DFT results

NiSc3Si3 in C2/m, no. 12
functional: r²SCAN
total magnetic moment per atom: 0.00 Bohr magnetons per atom

GeSiB6 in Imma, no. 74
functional: r²SCAN
total magnetic moment per atom: 0.00 Bohr magnetons per atom

Li2CuF4 in Fd-3m
functional: r²SCAN+rVV10
remark: the magnetic order is undecided
total magnetic moment per atom: 0.00 Bohr magnetons per atom

W6Th2BaSi6C3 in Cmmm, no. 65
functional: r²SCAN
total magnetic moment per atom: 0.00 Bohr magnetons per atom